Computed values

According to r²SCAN, Mn6Cu5AuGa6 (P-62m, #189) (pair in the middle configuration) (remark: doubtful) has a pair interaction energy (negative = attractive) of 0.009 eV.
According to optB88-vdW, CaHf5Al2N2 (P-1, #2) (dopants far apart) (remark: doubtful: it includes the strain energy of another functional's geometry) has a pair interaction energy (negative = attractive) of 0.099 eV.
According to r²SCAN, Li2H2Zn2C2SeO7 (Pm, #6) (pair in the middle configuration) has a pair interaction energy (negative = attractive) of 0.275 eV.
At the HSE06 level, Mg4Pd9AuP4 (Cm, #8) (dopants far apart) (remark: doubtful: it includes the strain energy of another functional's geometry) shows a pair interaction energy (negative = attractive) of 0.726 eV.
At the mBEEF level, AlGe9Si2 (P-1) (far pair) (remark: doubtful: it includes the strain energy of another functional's geometry) shows a pair interaction energy (negative = attractive) of 0.030 eV.
At the r²SCAN level, CsK11Ga12H12 (C2/m, #12) (closely spaced dopants) shows a pair interaction energy (negative = attractive) of -0.011 eV.
At the MACE-MPA-0 (machine-learned potential) level, Fe8Al7Pt (I4/mmm, #139) (closely spaced dopants) (remark: doubtful: the cells may differ in a second way, such as a distortion that only some of them made, so their differences needn't come from the stated change) shows a pair interaction energy (negative = attractive) of -0.784 eV.
At the HSE06+D3(BJ) level, Ta4SbS7 (P-3m1, #164) (dopants far apart) (remark: doubtful: it includes the strain energy of another functional's geometry) shows a pair interaction energy (negative = attractive) of 0.408 eV.
At the GFN1-xTB (tight binding) level, ZnIn6P5As2 (C2) (close pair) shows a pair interaction energy (negative = attractive) of 0.386 eV.
According to LDA, Mg10NiRh7Bi2 (I4/mmm) (far pair) (remark: doubtful: it includes the strain energy of another functional's geometry) has a pair interaction energy (negative = attractive) of 0.005 eV.
According to r²SCAN+D3(BJ)-ATM, YSc6InSiN7 (P1, #1) (dopants far apart) (remark: doubtful: it includes the strain energy of another functional's geometry) has a pair interaction energy (negative = attractive) of -2.013 eV.
According to PBEsol, Cd4AlZn7S12 (P3m1, #156) (pair in the middle configuration) (remark: doubtful: the reference from which the result counts may be unsound) has a pair interaction energy (negative = attractive) of 0.138 eV.
At the LDA level, Rb9BaCu2Sb4 (Cm) (close pair) (remark: doubtful: it includes the strain energy of another functional's geometry) shows a pair interaction energy (negative = attractive) of -0.708 eV.
At the SevenNet-l3i5 (machine-learned potential) level, Zr2AlFe7Au2 (P21, #4) (pair in the middle configuration) shows a pair interaction energy (negative = attractive) of -0.022 eV.
According to r²SCAN, SrMo6PS7 (P1, #1) (pair in the middle configuration) (remark: doubtful: the cell, or its vacuum, may be too small for this result) has a pair interaction energy (negative = attractive) of -0.638 eV.
At the HSE06 level, Pt4LiCu11 (Ama2, #40) (dopants far apart) (remark: doubtful: it includes the strain energy of another functional's geometry) shows a pair interaction energy (negative = attractive) of 0.002 eV.